[PBEsol + dilute-defect thermodynamics] molybdenum disilicide (I4/mmm), 0.2 at.% excess Si (remark: the same calculation in r2SCAN missed its lab check on diffusion in compounds; a lower path may exist; may not be converged with the cell's size): apparent activation energy for diffusion parallel to c by the Mo vacancy mechanism at 300 °C, formation and migration energies combined = 7.28 eV, effective activation energy for diffusion along c via the Mo antisite-vacancy pair at 300 °C (formation + migration) = 13.17 eV, effective activation energy for diffusion along c via the Si antisite-vacancy pair at 300 °C (formation + migration) = 6.43 eV, Q_eff for c-axis diffusion via divacancies at 300 °C, E_f + E_m = 7.70 eV, apparent activation energy for diffusion parallel to c by the Mo interstitial mechanism at 300 °C, formation and migration energies combined = 13.43 eV, apparent activation energy for diffusion parallel to c by the Si interstitial mechanism at 300 °C, formation and migration energies combined = 6.61 eV